crystal; space group; functional; result
Cd3SeTe2; Cc, no. 9; DFT-HSE06; "calculated minimum vertical gap between the valence and conduction bands 1.47 eV; calculated SOC-corrected band gap 1.23 eV"
Al2CN2Ti5; R3m, no. 160; DFT-r2SCAN; "shear modulus 137 GPa; modulus of elasticity 326 GPa"